Calculated properties

formula  case  method  remark  weakening of adsorption relative to the clean surface (positive if weaker) [eV]
NH3 adsorbed at Ru(10-15) with 1.2 nm⁻² of pre-adsorbed chd  1.69 nm² cell, chd: 1,3-cyclohexadiene  rev-vdW-DF2  this method missed its lab check on clean surfaces; the clean surface's cell may differ in width  0.26